r²SCAN run on ScTiPt2 in Pmma finished: n(Sc 3d) per atom summed over filled states = 1.8, mean energy of the filled scandium 3d states measured from the Fermi level = -2.62 eV, n(Ti 3d) per atom summed over filled states = 2.8, mean energy of the filled titanium 3d states measured from the Fermi level = -2.45 eV, n(Pt 5d) per atom summed over filled states = 8.9, mean energy of the filled platinum 5d states measured from the Fermi level = -4.03 eV
r²SCAN run on RhPtGe2 in Pmn2_1 finished: V/N = 15.7 A^3/atom
r²SCAN run on Mg3Ag4Ga in R-3m finished: average volume of magnesium atoms by Bader partitioning = 6.1 Å^3, average volume of silver atoms by Bader partitioning = 26.0 Å^3, average volume of gallium atoms by Bader partitioning = 17.8 Å^3
r2SCAN+rVV10 run on RbAgMgS2 in Cmme finished: hole effective mass along the a axis = 0.33 m_0, hole eff. mass (c direction) = 1.1 m_0, b-axis hole effective mass = 5.1 m_0